According to r²SCAN+rVV10, the (11-20) surface of BaNi2Ge [R-3m] (8.2 Å film) has a surface energy of 1.19 J/m².
According to HSEsol, the (010) face of orthorhombic CrLaS3 [Pnma] (7.5 Å thin film) has a net magnetic moment of 0.60 μB per atom.
According to PBEsol, the (11-20) face of trigonal Co2Hf3NiSi3 [P3m1] (7.9 Å thin film) has a surface energy of 1.98 J/m².
According to r²SCAN, the (100) surface of GdMn2Si2 [I4/mmm] (3.9 Å film) has a net magnetic moment of 3.13 μB per atom.
At the HSE06 level, MgHg3STe3 [Amm2] shows a volume of 32.4 Å³ per atom.
According to optB88-vdW, a Vac_Te[0] center (site 3 of 3) in orthorhombic ordered W0.5Mo0.5Se0.5Te1.5 [Pmm2] (24-site supercell, all Δμ = 0 relative to the elemental phases) (remark: doubtful: it includes the strain energy of another functional's geometry) has a formation energy of 2.35 eV.
According to LDA, a slab cut parallel to the (001) plane of HfO4V (approximately 10 Å in thickness, {110}-oriented in the parent tetragonal frame, selenium in place of the outermost oxygen) has a largest spin moment on one atom of 1.628 μB.
At the PBEsol level, Li2CdSiS4 [I-4] (remark: without LO-TO splitting) shows a highest zone-center phonon frequency of 503 cm⁻¹.
At the optB88-vdW level, the (100) face of CrB-type niobium monoboride [Cmcm] (6.6 Å thin film) shows a density of states within about 0.2 eV of the Fermi level of 0.706 states/eV per atom.
At the r²SCAN level, a neutral Pd-on-Mg antisite in Mg2Sc3Pd3 [P63/mcm] (32-atom cell, from the pure elements) shows a formation energy of -0.49 eV.
According to r²SCAN-L, a Vac_Ge[0] center in tetragonal GeMg2PtSr [I4mm] (25-atom simulation cell) has a density of states within about 0.4 eV of the Fermi level of 0.409 states/eV per atom.
According to r²SCAN, an O_i[0] center in tetragonal AgAu2 [I4/mmm] (27-atom simulation cell) has a largest shift of a host atom of 0.210 Å.
According to LDA, the (11-20) face of trigonal CdCl6InRb [P312] (6.7 Å thin film) (remark: doubtful: it includes the strain energy of another functional's geometry) has a surface energy of 0.24 J/m².
According to r²SCAN-L, a sheet of Hf2TaS3Te3 has a density of states within about 0.4 eV of the Fermi level of 0.424 states/eV per atom.
At the r²SCAN level, triclinic NiYZn11 [P-1] shows a lattice constant a of 4.997 Å, a lattice constant b of 6.667 Å and a lattice constant c of 6.667 Å.
According to HSE06, the (010) face of monoclinic ordered Ga0.5Al0.5P0.25Sb0.75 [Cm] (10.5 Å thin film) has a mean distance to the nearest neighbour of 2.501 Å, a distance between the film's outermost nuclei of 9.207 Å and a shortest distance between two atoms of 2.326 Å.
At the LAK level, a Sb_Si center (site 2 of 2) in tetragonal ordered TiPtGe0.25Si0.75 [I-42m] (1 out of 6) (remark: doubtful: it includes the strain energy of another functional's geometry) shows a substitution energy of 1.36 eV.
According to HISS+SOC, the (010) face of monoclinic ordered PbS0.75Se0.25 [P21/m] (4.2 Å thin film) has an electron affinity of 3.34 eV.
At the MACE-MPA-0 (machine-learned potential) level, the (100) surface of VOF [Pnma] (10.5 Å film) shows a surface energy of 0.68 J/m².
According to HSEsol, monoclinic PSc6Se2Te3 [C2/m] has a density of states within about 0.4 eV of the Fermi level of 0.336 states/eV per atom.
According to PBEsol, monoclinic Ag3Co2Cu3 [C2/m] has a volume of 13.3 Å³ per atom.
According to r²SCAN+SOC, La2CuZn4Ga3 [P-4m2] has a density of states within about 0.4 eV of the Fermi level of 0.435 states/eV per atom.
According to r²SCAN, the (010) face of orthorhombic Ag3Au2 [Immm] (4.1 Å thin film) (remark: doubtful) has a work function of 4.69 eV.
According to PET-OMat-S (machine-learned potential), tetragonal AlAs2B [P-4m2] has a volume of 18.5 Å³ per atom.